{"formula": "PbTi₂SnO₆", "sg": "P4mm, #99", "xc": "r²SCAN", "density [g/cm³]": 6.463, "average distance from each atom to its closest neighbor [Å]": 1.969, "cell length a [Å]": 5.414, "length of lattice vector c [Å]": 4.537, "average distance from the Sn site to its 4 nearest neighbors [Å]": 2.326}